With PBE, we obtain for N2 Ta1 W1 (P-3m1, No. 164) a formation energy of -0.56 eV/atom.
Calculations on B2 Ba1 S4 (Cc, No. 9) (+2.4% biaxial strain in (100), no Poisson relaxation) with PBEsol+D3 (remark: doubtful) yield a hole mass (harmonic mean over directions) of 1.452 m_e.
With LDA, we obtain for Cd2SnO4 (Fd-3m) (remark: doubtful: it includes the strain energy of another functional's geometry) a formation energy of -1.35 eV/atom.
With SevenNet-l3i5 (machine-learned potential), we obtain for O5 V1 W1 (Cc, No. 9) a bulk modulus of 93 GPa.
Calculations on ordered KCl0.5Br0.5 (R-3m, No. 166) (-2% (0001) biaxial strain) with MACE-MPA-0+D3(BJ) (machine-learned potential) yield a lowest optical phonon at the zone centre (negative if imaginary) of 85.55 cm⁻¹.
With WC, we obtain for ordered GeS0.2Se0.4Te0.4 (P1, No. 1) (Cm-type order, 0% pairs of dissimilar atoms) a calculated band gap of 0.00 eV.
Calculations on Co2 Cr2 K3 O8 (Pmmn, No. 59) with PBE+U yield a magnetic moment of 0.00 μB/atom.
With PET-OMat-S+D3(BJ) (machine-learned potential), we obtain for Mo1 S1 Te1 (R3m, No. 160) (+3.6% biaxial strain in (0001), no Poisson relaxation) a lowest optical phonon at the zone centre (negative if imaginary) of 168.7 cm⁻¹.